Relaxed structures from a DFT study of Sn on Ga's site next to a vacancy of N in GaN (P63mc)

They can include metastable forms, forms that only their symmetry keeps from distorting, and reference structures, such as a clean host or a free molecule. Many lattices were held, and may come from another functional. Learned potentials proposed many of the starting structures, and made any amorphous part.

A supercell with the defect (77 Ga, 77 N and 1 Sn atoms, charge +1, net moment 1 μB), relaxed in HSE06:
155
Lattice="11.1438 -2.7574 5.1846 -1.592 -8.2721 10.3692 6.3679 -5.5148 -10.3692" pbc="T T T"
N 7.942 -6.421 -8.431
Ga 6.355 -7.345 -7.787
N 9.546 -7.287 -5.869
N 12.731 -7.357 -5.82
N 6.366 -7.346 -5.832
N 4.774 -4.594 -5.825
Ga 6.361 -9.178 -5.197
Ga 4.773 -6.429 -5.187
Ga 7.941 -6.404 -5.203
Ga 11.155 -6.413 -5.202
N 6.418 -9.183 -3.234
N 12.658 -9.216 -3.212
N 15.893 -9.193 -3.233
N 4.772 -6.436 -3.233
N 7.928 -6.389 -3.249
N 11.146 -6.429 -3.246
N 3.178 -3.685 -3.231
N 6.358 -3.675 -3.234
Sn 8.285 -10.037 -2.655
Ga 4.805 -10.118 -2.587
Ga 14.311 -10.118 -2.586
Ga 12.721 -7.365 -2.583
Ga 15.912 -7.353 -2.594
Ga 6.361 -7.334 -2.592
Ga 9.527 -7.263 -2.645
Ga 4.771 -4.596 -2.592
Ga 7.951 -4.561 -2.589
Ga 11.168 -10.242 -2.506
N 9.552 -7.373 -0.684
N 6.373 -12.861 -0.645
N 4.786 -10.109 -0.639
N 7.976 -10.097 -0.572
N 11.163 -10.123 -0.583
N 14.329 -10.114 -0.636
N 3.188 -7.354 -0.63
N 6.369 -7.35 -0.641
N 12.734 -7.36 -0.635
N 4.775 -4.595 -0.636
N 7.961 -4.596 -0.637
N 11.141 -4.602 -0.642
N 3.182 -1.837 -0.637
Ga 7.964 -11.964 0.012
Ga 11.152 -11.976 0.028
Ga 14.333 -11.952 0.008
Ga 4.776 -11.948 -0.001
Ga 3.188 -9.195 -0.001
Ga 6.359 -9.181 0.012
Ga 12.757 -9.188 0.025
Ga 4.776 -6.43 0.002
Ga 7.96 -6.435 -0.006
Ga 11.145 -6.438 -0.008
Ga 14.326 -6.435 0
Ga 3.182 -3.675 -0.004
Ga 6.367 -3.679 0.003
Ga 9.552 -3.678 0.003
Ga 1.583 -0.916 -0.014
Ga 9.58 -9.183 0.053
N 9.56 -14.698 1.944
N 7.965 -6.435 1.948
N 11.138 -6.441 1.946
N 11.156 -11.953 1.97
N 14.353 -11.954 1.961
N 4.768 -11.948 1.95
N 7.963 -11.948 1.957
N 3.181 -9.199 1.951
N 6.367 -9.188 1.96
N 9.562 -9.186 1.982
N 12.743 -9.194 1.97
N 1.596 -6.432 1.959
N 4.778 -6.43 1.959
N 3.181 -3.667 1.961
N 6.363 -3.679 1.961
N 9.548 -3.678 1.956
Ga 3.178 -1.808 2.543
Ga 6.362 -12.858 2.587
Ga 9.557 -12.864 2.596
Ga 12.752 -12.874 2.599
Ga 4.774 -10.111 2.592
Ga 7.96 -10.108 2.596
Ga 11.155 -10.114 2.607
Ga 14.334 -10.115 2.602
Ga 3.188 -7.362 2.582
Ga 6.372 -7.351 2.593
Ga 12.733 -7.354 2.597
Ga 9.552 -7.346 2.607
Ga 1.588 -4.594 2.575
Ga 4.772 -4.593 2.586
Ga 7.957 -4.596 2.595
Ga 11.137 -4.602 2.588
Ga 6.37 -1.838 2.592
N 14.329 -15.624 4.546
N 9.556 -12.854 4.546
N 6.364 -12.848 4.538
N 1.589 -10.114 4.543
N 4.777 -10.108 4.544
N 7.962 -10.104 4.546
N 3.191 -7.364 4.535
N 6.368 -7.347 4.545
N 11.135 -4.595 4.543
N 12.741 -12.872 4.55
N 11.148 -10.107 4.556
N 9.55 -7.346 4.555
N 12.734 -7.35 4.552
N 1.596 -4.594 4.561
N 4.745 -4.584 4.575
N 7.941 -4.593 4.554
Ga 1.594 -6.466 5.146
Ga 3.168 -3.593 5.059
Ga 12.736 -14.709 5.186
Ga 4.77 -11.942 5.181
Ga 7.96 -11.94 5.181
Ga 11.151 -11.946 5.184
Ga 3.183 -9.203 5.179
Ga 6.368 -9.191 5.182
Ga 9.553 -9.188 5.185
Ga 12.739 -9.189 5.186
Ga 4.772 -6.446 5.179
Ga 7.957 -6.432 5.19
Ga 11.142 -6.43 5.186
Ga 6.351 -3.675 5.195
Ga 9.542 -3.676 5.181
N 12.719 -14.721 7.14
N 11.146 -11.951 7.136
N 7.963 -11.949 7.136
N 3.183 -9.222 7.133
N 6.376 -9.212 7.136
N 9.554 -9.188 7.139
N 1.601 -6.508 7.099
N 4.796 -6.502 7.131
N 7.959 -6.437 7.145
N 11.144 -6.43 7.143
Ga 9.555 -12.853 7.777
Ga 12.733 -12.876 7.774
Ga 1.586 -10.122 7.775
Ga 4.779 -10.12 7.777
Ga 7.97 -10.115 7.778
Ga 11.143 -10.112 7.768
Ga -0.01 -7.366 7.774
Ga 3.199 -7.408 7.775
Ga 6.396 -7.392 7.784
Ga 9.555 -7.353 7.778
N 4.781 -10.114 9.731
N 7.966 -10.114 9.732
N 11.139 -10.117 9.72
N 3.189 -7.355 9.727
N 6.376 -7.361 9.737
N 9.559 -7.352 9.735
Ga 11.142 -11.956 10.367
Ga 3.189 -9.197 10.362
Ga 6.374 -9.201 10.374
Ga 9.555 -9.194 10.367
N 11.139 -11.959 12.322
N 6.371 -9.195 12.327
N 9.559 -9.191 12.321
Ga 7.963 -10.111 12.962
